Computed values

r2SCAN+rVV10 gives orthorhombic antipolar HfO2 (space group No. 61, Pbca) containing aluminum on 12.5% of its cation sites and charge-balancing oxygen vacancies on 3.12% of its O sites (on a (111) polar-phase template at 0% epitaxial strain, in its own energetically favored orientation, one Hf28Al4O62 quasirandom configuration) (remark: not checked against measurements; a more distorted form of the stress-free polar phase is lower) an energy relative to the polar Pca21 film of 3.7 meV per formula unit.
r2SCAN+rVV10 predicts that tin-doped Hf0.5Zr0.5O2, monoclinic P21/c polymorph, 6.25% cation-site doping (on a (111) polar-phase template at -2% epitaxial strain, in its own energetically favored orientation, one Hf15Zr15Sn2O64 quasirandom configuration) (remark: not checked against measurements; the monoclinic phase is strongly distorted) has an energy relative to the polar Pca21 film of 1.2 meV per formula unit.
r2SCAN+rVV10 gives P21/c ZrO2 with 6.25% of the cations replaced by Er, charge-balanced by O vacancies at 1.56% site concentration (on a (001) polar-phase template at +2% epitaxial strain, in its own energetically favored orientation, one Zr30Er2O63 quasirandom configuration) (remark: not checked against measurements) an energy relative to the polar Pca21 film of -58.1 meV per formula unit.
GGA-PBEsol predicts that Er-doped tetragonal (P42/nmc) HfO2 with Er on 6.25% of cation sites and compensating vacancies on 1.56% of O sites (on a (111) polar-phase template at -2% epitaxial strain, in its own energetically favored orientation, one Hf30Er2O63 quasirandom configuration) (remark: the same calculation in r2SCAN+rVV10 missed its lab check; the tetragonal cell is distorted, and is tetragonal only on average) has an energy relative to the polar Pca21 film of 15.7 meV per formula unit.
HSE06 on r2SCAN+rVV10 geometries predicts that Pca2₁ Hf0.5Zr0.5O2 with 3.12% Ba on cation sites, compensated by vacancies on 1.56% of O sites (on a (111) polar-phase template at -1% epitaxial strain, in its own energetically favored orientation, one Zr16Hf15BaO63 quasirandom configuration) (remark: not checked against measurements) has an energy relative to the polar Pca21 film of 0.0 meV per formula unit.
GGA-PBEsol predicts that P21/c HfO2 with 6.25% of the cations replaced by Sr, charge-balanced by O vacancies at 3.12% site concentration (on a (001) polar-phase template at +2% epitaxial strain, in its own energetically favored orientation, one Hf30Sr2O62 quasirandom configuration) (remark: not checked against measurements) has an energy relative to the polar Pca21 film of -51.0 meV per formula unit.
r²SCAN gives polar orthorhombic (Pca21) ZrO2 with In on 6.25% of the cation sites and compensating vacancies on 1.56% of the O sites (clamped to the polar phase's (001) plane at 0% biaxial strain, in its own lowest orientation, one quasi-random Zr30In2O63 cell) (remark: not checked against measurements) an energy relative to the polar Pca21 film of 0.0 meV per formula unit.
r2SCAN+rVV10 gives orthorhombic antipolar ZrO2 (space group No. 61, Pbca) containing lanthanum on 6.25% of its cation sites and charge-balancing oxygen vacancies on 1.56% of its O sites (on a (001) polar-phase template at -3% epitaxial strain, in its own energetically favored orientation, one Zr30La2O63 quasirandom configuration) (remark: not checked against measurements) an energy relative to the polar Pca21 film of -71.5 meV per formula unit.
r²SCAN predicts that ZrO2, orthorhombic Pbca, antipolar, V_O site fraction 1.56%, uncompensated (lattice-matched to the (001) plane of the polar phase at -2% biaxial strain, in its own lowest-energy orientation, Zr32O63 supercell) (remark: not checked against measurements) has an energy relative to the polar Pca21 film of -38.0 meV per formula unit.
HSE06 on r2SCAN+rVV10 geometries predicts that N-substituted o-ZrO2 (Pca2₁, polar) with N on 3.12% of anion sites and compensating vacancies on 1.56% of O sites (lattice-matched to the (001) plane of the polar phase at -2% biaxial strain, in its own lowest-energy orientation, Zr32O61N2 supercell) (remark: not checked against measurements) has an energy relative to the polar Pca21 film of -22.6 meV per formula unit.
HSE06 on r2SCAN+rVV10 geometries predicts that antipolar orthorhombic Pbca Hf0.5Zr0.5O2 (on a (101) polar-phase template at +3% epitaxial strain, in its own energetically favored orientation, one Hf16Zr16O64 quasirandom configuration) (remark: not checked against measurements) has an energy relative to the polar Pca21 film of 4.4 meV per formula unit.
LDA predicts that tetragonal (P42/nmc) HfO2 with In on 6.25% of the cation sites and compensating vacancies on 1.56% of the O sites (clamped to the polar phase's (111) plane at -2% biaxial strain, in its own lowest orientation, one quasi-random Hf30In2O63 cell) (remark: the same calculation in r2SCAN+rVV10 missed its lab check; the tetragonal cell is distorted, and is tetragonal only on average) has an energy relative to the polar Pca21 film of 14.5 meV per formula unit.